Computed values

crystal & space group & functional & result \\
\hline
FeRh2Ir9 & P4/mmm & r²SCAN & magnitude of the Fe spin magnetic moment with spin-orbit coupling 3.14 μB \\
Cs$_2$Sc$_2$Se$_6$U & C2/m & r2SCAN+rVV10 & magnitude of the U spin magnetic moment with spin-orbit coupling 1.84 μB \\
Br$_3$ClH$_2$U$_2$ & P3m1 & r2SCAN+rVV10 & magnitude of the U spin magnetic moment with spin-orbit coupling 2.19 μB \\
RbNpSe2 & R-3m & r2SCAN+rVV10 & magnitude of the Np spin magnetic moment with spin-orbit coupling 3.62 μB; net spin moment μ$_S$ from a spin-orbit calculation 3.88 μB per formula unit \\